[r2SCAN with spin–orbit coupling] PaIrS4 [Cccm]: valence-band spin-splitting energy = 0.00 meV, valence-band spin-splitting coefficient α = 0.00 eV Å, SOC-induced conduction-band spin splitting = 0.00 meV, linear spin-splitting coefficient of the conduction band = 0.00 eV Å
[r2SCAN with spin–orbit coupling] Na2OsO4 [P-62m]: valence-band spin-splitting energy = 47 meV, SOC-induced conduction-band spin splitting = 35 meV, linear spin-splitting coefficient of the conduction band = 0.10 eV Å
[r2SCAN with spin–orbit coupling] Ba2MgTe3O12 [R-3m]: valence-band spin-splitting energy = 0.00 meV, valence-band spin-splitting coefficient α = 0.00 eV Å, SOC-induced conduction-band spin splitting = 0.00 meV, linear spin-splitting coefficient of the conduction band = 0.00 eV Å
[r2SCAN with spin–orbit coupling] cubic PbTiO3 [Pm-3m]: valence-band spin-splitting energy = 0.00 meV, valence-band spin-splitting coefficient α = 0.00 eV Å, ΔSO (conduction band) = 0.036 eV, SOC-induced conduction-band spin splitting = 0.00 meV, linear spin-splitting coefficient of the conduction band = 0.00 eV Å